At the r2SCAN level, an antimony substitutional on germanium (4-fold site) in monoclinic Ca₂PtGe₂ in C2/m, No. 12 (1 in every 12 substituted) shows a lattice parameter a of 10.71 Å, a lattice parameter b of 4.411 Å, a c of 10.55 Å, an average of the 4 shortest interatomic distances from the doping site of 2.767 Å and a change in average atomic volume of 1.474 %.
According to PET-OMAD-S (machine-learned potential), orthorhombic ordered In₀.₂Ga₀.₈As₀.₈Sb₀.₂ in Imm2, No. 44 has a formation energy of -0.2 eV per atom.
According to HSE06, a (1 0 1) slab of tetragonal AgCu₉ in P4/mmm, No. 123 (film 10.2 angstroms in thickness) has a density of states N(E) averaged over approximately EF ± 0.2 eV of 0.242 states/eV per atom.
According to HSE06, a (0 0 1) slab of orthorhombic LiCaAs in Pnma, No. 62 (film 7.8 angstroms in thickness) has an IP of 3.0 eV.
According to HSE06, a bromine substitutional on chlorine in tetragonal Ba₃Tb₂O₅Cl₂ in I4/mmm, No. 139 (1 in every 4 substituted) has a calculated electronic gap between occupied and empty levels of 3.740 eV, a net spin magnetic moment per cell of 24 μ_B and a maximum local spin moment of 5.877 μ_B.
According to LDA, SnW2MoS8 in Pmm2 has a density of states N(E) averaged over approximately EF ± 0.4 eV of 0.221 states/eV per atom.
At the HSE06 level, Ge substituting for P in SrAgP in P63/mmc (1 in 8) shows a calculated electronic gap between occupied and empty levels of 0.000 eV.
According to HSE06, the (110) surface of Pb3Sn2S4Se in I4mm (11.7 Å film) has a calculated minimum direct energy gap of 1.111 eV.
At the DD-RSH-CAM level, Si substituting for Ge in TiGeN2O in Cc (1 in 6) shows a calculated widest gap in the density of states around EF of 5.039 eV and a calculated electronic gap between occupied and empty levels of 5.039 eV.
According to LDA, CaMgAgAu4 in I-4m2 has a density of states N(E) averaged over approximately EF ± 0.4 eV of 0.309 states/eV per atom.
According to AM05, a vanadium substitutional on tantalum (site 2 of 2) in orthorhombic Ta₃N₅ in Cmcm, No. 63 (1 in every 18 substituted) (remark: doubtful: it includes the strain energy of another functional's geometry) has an energy of substitution of 1.5 eV.
According to HISS, the (100) surface of Ni4ZnAl in C2/m (3.8 Å film) has a calculated Eg of 0.0 eV.
According to r2SCAN, monoclinic ordered Cu₂CoSi₀.₅Ge₀.₅O₅ in Cm, No. 8 (remark: doubtful) has a net magnetic moment μ of 0.6 μB/atom.
At the r²SCAN+rVV10 level, tetragonal CrMnAl₂ in P4mm, No. 99 shows a volume of 12 A^3/atom.
According to PBEsol, an antimony substitutional on silver (7-fold site) in rhombohedral LaAg₈Te₆ in R3̄, No. 148 (1 in every 16 substituted) has a density of states N(E) averaged over approximately EF ± 0.4 eV of 0.107 states/eV per atom.
According to LDA, an antimony substitutional on selenium (8-fold site) in tetragonal ZrSe₂ in P4/nmm, No. 129 (1 in every 16 substituted) (remark: doubtful: it includes the strain energy of another functional's geometry) has an energy of substitution of 1.9 eV.
According to SOGGA, a (0 0 1) slab of tetragonal TiNi₄P₂ in P4₂/mnm, No. 136 (film 7.0 angstroms in thickness) has a workfunction of 4.7 eV.
According to PET-OMAD-S (machine-learned potential), monoclinic Hf₄Nb₂Al₃C₃ in C2/c, No. 15 has a bulk modulus K of 138 GPa.
According to r²SCAN+D3(BJ)-ATM, neutral antisite indium on the bismuth sublattice in rhombohedral Au₃InSnBi in R3, No. 146 (cell size N_atoms = 24) has a density of states N(E) averaged over approximately EF ± 0.4 eV of 0.403 states/eV per atom.
At the PBEsol level, a (0 0 1) slab of orthorhombic Ti₆MoCo₅ in Immm, No. 71 (film 18.8 angstroms in thickness) shows an average nearest-neighbour interatomic distance of 2.499 Å, a separation of the film's two opposite outermost atomic planes of 16.84 Å and a smallest interatomic separation of 2.352 Å.
At the r2SCAN level, a neutral vacant tellurium site in trigonal La₃Bi₂Te in P3̄m1, No. 164 (cell size N_atoms = 24) shows a mean outward relaxation of the nearest neighbours around the defect of -0.004 Å and a greatest distance moved by any host atom of 0.042 Å.
According to HISS+SOC, Lu2ZrO5 in Cmcm has a calculated Eg of 6.5 eV.
According to PBEsol, the (100) surface of EuGa2Al2 in I4/mmm (6.3 Å film) has a net magnetic moment μ of 1.4 μB/atom.
According to PBEsol, Al in I4/mmm (remark: doubtful) has a density of states N(E) averaged over approximately EF ± 0.4 eV of 0.387 states/eV per atom.